Simulation summary

- Ti2Ni2AlBi in No. 122, V_Al: r²SCAN with HSE06 band edges zero phonon line (electron capture at charge +2) 0.36 eV, relaxation energy (electron capture at charge +2) 0.10 eV, mean phonon energy (electron capture at charge +2) 21 meV, lower bound on the Huang Rhys factor (electron capture at charge +2) 4.8, classical barrier to nonradiative capture (electron capture at charge +2) 0.17 eV, emission peak if radiative (electron capture at charge +2) 0.26 eV
- BaTm2CoO5 in Pnma, (100) surface, ending in 2 O over Tm: r²SCAN+U (remark: 4f levels left out) calculated gap at face 2.69 eV
- dolomite (calcium magnesium carbonate): r²SCAN with HSE06 band edges (remark: only lower bounds) p type limit above valence band 0.56 eV, n type limit below conduction band 2.11 eV
- Tm4O4(BO3)Cl in P21/c, Cl on O's site, site 4e at 0.18 0.12 0.28, in the growth that favours it most: r²SCAN with HSE06 band edges formation energy with Fermi level at valence band top (charge +1) -1.77 eV, formation energy with Fermi level at valence band top (charge 0) 3.81 eV, formation energy with Fermi level at valence band top (charge -1) 9.56 eV
- CaMgSe2 in R-3m, Pr on Ca's site: r²SCAN with HSE06 band edges (remark: further charges may be stable) unpaired electrons outside 4f shells (charge +1) 0.00, unpaired electrons outside 4f shells (charge 0) 1
- ZnIn2SnP4 in I-42m, O on P's site, in the growth that favours it most: r²SCAN with HSE06 band edges formation energy with Fermi level at valence band top (charge +1) 0.95 eV, formation energy with Fermi level at valence band top (charge 0) 2.13 eV, formation energy with Fermi level at valence band top (charge -1) 2.93 eV, formation energy with Fermi level at valence band top (charge -2) 5.01 eV
- Ba3SrPt2 in No. 12: r²SCAN+rVV10 exfoliation energy 34.2 meV/Å², exfoliation energy 200 meV/atom, layer states at Fermi level 0.77 per eV per atom, layer work function 2.65 eV, layer net moment 0.61 μB per formula unit
- YZnAsO in No. 129, V_As: r²SCAN with HSE06 band edges (remark: further charges may be stable) unpaired electrons (charge +1) 0.00, unpaired electrons (charge -1) 0.00, unpaired electrons (charge -2) 1, unpaired electrons (charge -3) 0.00
- K2GeSe3 in No. 2, Sb_Ge: HSE transition level above valence band (+1/0) 1.29 eV, transition level below conduction band (+1/0) 1.37 eV, transition level above valence band (0/-1) 1.55 eV, transition level below conduction band (0/-1) 1.11 eV
- Ni5O6(110) in No. 12, O-terminated, with Ni beneath, from the bulk band edges: r²SCAN ionization potential 5.53 eV
- rutile titanium dioxide, vanadium interstitial migration, 5+ charge state: HSE (remark: In r2SCAN a form with the displaced host atom further from the guest, or the host further rearranged, lies up to 0.3 eV below the lowest compact form) migration barrier (along [0 0 1]) 0.32 eV
- BaAgP3O9 in No. 19, C_O, under growth conditions most conducive to the defect, on the 4a site at (0.08, 0.4, 0.77): r²SCAN with HSE06 band edges (remark: further charges may be stable) formation energy with Fermi level in mid gap 4.42 eV